Calculated properties

* gaseous SnH2Ph, name: dihydrido(phenyl)tin: G0W0@ωB97X-D3(BJ)//ωB97X-D3(BJ) (remark: not checked against measurements) binding energy of occupied level 1 counted down from the HOMO, degenerate levels counted once 7.8 eV, binding energy of occupied level 2 counted down from the HOMO, degenerate levels counted once 9.3 eV, binding energy of occupied level 3 counted down from the HOMO, degenerate levels counted once 9.6 eV, binding energy of occupied level 4 counted down from the HOMO, degenerate levels counted once 10.4 eV, binding energy of occupied level 5 counted down from the HOMO, degenerate levels counted once 10.6 eV, binding energy of occupied level 6 counted down from the HOMO, degenerate levels counted once 11.4 eV
* gaseous In(vinyl)3, name: trivinylindium: binary-encounter-Bethe (BEB) theory on Hartree-Fock orbitals with an ωB97M-V threshold (remark: this method missed its lab check) total electron-impact ionization cross section at the peak 19.1 Å²
* gaseous SePhCl, name: chloro(phenyl)selenium: ωB97M-V without VV10//ωB97X-D3(BJ) (remark: not checked against measurements) isotropic static electronic polarizability 16.9 Å^3
* cleavage of the Si–N bond in the cluster model Si(OSiH$_3$)$_3$–NHSiH$_3$ of silicon oxynitride by HF with H$_3$PO$_4$ in water, 1 M pre-complexed etchant, +3 explicit H2O, associative route: LC-ωPBE-D3(BJ)/SMD//B3LYP-D4 (remark: this method missed its lab check; the change with temperature is unreliable; ωB97M-V's Si-N barriers are far below those from measured etch rates) log₁₀(k$_{TST}$/s⁻¹) per bond (80 °C, [preassociated etchant] = 1 M) 3.2, log₁₀(k$_{TST}$/s⁻¹) per bond (160 °C, [preassociated etchant] = 1 M) 2.9
* Me-amd adsorbed on Si-terminated NiSi2(111) precovered with 5.2 CH3 per nm², 1.15 nm² cell, Me-amd: N,N'-dimethylacetamidinate: r2SCAN+rVV10//rev-vdW-DF2 (remark: the same calculation in rev-vdW-DF2 missed its lab check on clean surfaces) E$_{form}$ (ref. CH$_4$(g), NH$_3$(g), H$_2$(g)) 3.90 eV, ΔΔE_ads vs. clean surface (positive = weaker binding) 0.42 eV
* aqueous cleavage of the Si-Si bond of SiF$_3$-SiH$_2$PH$_2$ (a cluster model of phosphorus-doped silicon) by OH⁻, associative attack at 1 molar etchant, with 3 more water molecules included explicitly: LC-ωPBE-D3(BJ)/SMD//B3LYP-D4 (remark: this method missed its lab check) maximum Gibbs energy rise from the reactants or any minimum to a later transition state at 25 °C 85.5 kJ mol⁻¹, log₁₀(k$_{TST}$/s⁻¹) per bond (25 °C, [etchant] = 1 M) -2.2
* an As dangling bond (backed by two Ga) near the interface of Al2O3 on As-terminated GaAs(001), 0.7 Å into the GaAs from interface 1, the upper As-terminated (001) face of GaAs against Al2O3, total charge 0, reaction: As• + H2 → As-H + H: r2SCAN+rVV10 (remark: one path at one site in one model; not checked against measurements) energy of the separated products relative to the separated reactants 1.76 eV
* bare (-111) surface of monoclinic HfO$_2$, reaction SiMe2(NMe2)2 → SiMe2(NMe2)* + NMe2* (dissociative adsorption), 1.31 nm² surface cell: r2SCAN+rVV10 (remark: this method missed its lab check on barriers) ΔE‡ (from the adsorbed state) 0.48 eV, activation energy of the reverse reaction 0.52 eV, max(E$_j$ − E$_i$) over all states i and later states j of the reaction path 0.48 eV
* the gas-phase dissociative electron attachment e⁻ + SiCl2(OtBu) → SiCl2 + OtBu⁻: CCSD(T)//ωB97X-D3(BJ) (remark: not checked against measurements) thermochemical onset at 0 K 1.28 eV
* a-InZnO (In:Zn = 1:1), O atom (bonded to 2 In and 1 Zn; 3.48 Å from the defect) at an O vacancy (charge 0; the missing O was bonded to 1 In and 3 Zn; nearest metals In at 1.5 Å, Zn at 1.9 Å, Zn at 2.2 Å, Zn at 2.9 Å and Zn at 3.3 Å): r2SCAN (remark: not checked against measurements; a learned potential made the glass; with the core hole its sign may differ) initial-state ΔBE(O 1s) vs. the O mean in the defect-free film -0.49 eV, O 1s binding energy shift in the initial-state approximation, relative to the same atom without the defect 0.15 eV
* magnesia, Sc$_\text{Mg}$–Sc$_\text{Mg}$ complex, charge 0, spin 1, about D2h symmetry, nucleus: O with 6 Mg at 2.08 to 2.11 Å, 4.67 Å from the atom with the most spin, mean of 4 alike: r2SCAN on HSE06 geometries (remark: in a test radical the isotropic part was over 25% off the all-electron value) isotropic ¹⁷O hyperfine constant A$_{iso}$ -0.53 MHz, anisotropic ¹⁷O hyperfine coupling constant b (A∥ = a + 2b) -0.12 MHz
* reaction Al(dmap)(CH3)* → Al(CH3)* + dmap* on Al/Cu-terminated η2-CuAl(001) (axes b < c < a), dmap: 1-dimethylamino-2-propoxide: rev-vdW-DF2 (remark: this method missed its lab check; DFT didn't follow the whole path) activation energy (E$_a$) relative to the adsorbed reactant state 0.88 eV